Q: What does the study of a defect (r2SCAN+rVV10, against HSE06's band edges) give for an interstitial Ag atom in CdHg₂MgS₄ [No. 121]?
A: The E_f(defect) at EF = (EV + EC)/2 for the most favorable chemical potentials is 0.57 eV and the interstitial E_f at EF = Eg/2 (elemental chemical potential) is 0.57 eV.

Task: estimate the DFT-r2SCAN result for melilite-type strontium magnesium disilicate.
Answer: crystal density 3.68 g/cm3, energy relative to competing phases -18 meV per atom and cohesive energy (E_coh) 6.12 eV per atom